DFT results

rev-vdW-DF2 run on SiH2Cl2 on CoSi2(111) with Si termination and an Cl precoverage of 9.0 per nm², slab cell with a surface area of 1.12 nm² (remark: this method missed its lab check on clean surfaces; the surface itself rearranges; may include a further rebuilding of the surface) finished: E_ads (negative if bound) = -0.26 eV, E_ads − E_ads(clean surface), positive if weaker = 0.09 eV
rev-vdW-DF2//r²SCAN+rVV10 run on OH on the (2×2) reconstruction of GaAs(100) with mixed As-S dimers on top, 0.78 intact molecules per nm² (remark: not checked against measurements; a self-trapped state could be lower; the gap nearly closes, so it's sensitive to the cell and method; a bond of the surface opens) finished: adsorption energy E_ads (negative = exothermic) = -2.34 eV
rev-vdW-DF2 run on atomic Br adsorbed on Si-terminated Mo3Si(110) precovered with 11.8 Si per nm², 1.35 nm² cell (remark: this method missed its lab check on clean surfaces; the surface itself rearranges) finished: E_ads (negative if bound) = -3.06 eV, E_ads − E_ads(clean surface), positive if weaker = -0.12 eV
optB88-vdW//rev-vdW-DF2 run on cyclic CH(CH3)CH2CH2CH2CH2 adsorbed on the Si-terminated HfSi(210) surface (lattice parameters b < c < a) (remark: the same calculation in rev-vdW-DF2 missed its lab check) finished: E_ads (negative if bound) = -0.76 eV, energy of formation from CH4(g) and H2(g) = 3.26 eV
HSE06-D3//r²SCAN+rVV10 run on N adatom on clean m-WO3(001), adsorbate loading of 0.92 per nm² (remark: not checked against measurements; at best metastable, as a reacted form is lower in r2SCAN+rVV10) finished: adsorption energy E_ads (negative = exothermic) = -1.70 eV, binding energy relative to ½ N2 (negative = more stable than ½ N2) = 3.21 eV
RPBE//rev-vdW-DF2 run on Al(Me-amd)(N(CH3)2)2 on the mixed Al/Ru termination of RuAl(110), Me-amd: N,N'-dimethylacetamidinate (remark: the same calculation in rev-vdW-DF2 missed its lab check) finished: E_ads (negative if bound) = 0.11 eV, E_f (vs. Al(s), CH4(g), NH3(g), H2(g)) = 8.83 eV
RPBE-D3//r²SCAN+rVV10 run on SiH2Cl2 adsorbed on Si(111), with one OH on each top Si atom, coverage 0.87 per nm², intact (remark: not checked against measurements; an idealized termination) finished: adsorption energy E_ads (negative = exothermic) = -0.28 eV
r²SCAN+rVV10//rev-vdW-DF2 run on CH3CH2OH adsorbed on Ru(0001) precovered with 2.9 tmm per nm², 1.02 nm² cell, tmm: trimethylenemethane (remark: the same calculation in rev-vdW-DF2 missed its lab check on clean surfaces) finished: E_ads (negative if bound) = -0.37 eV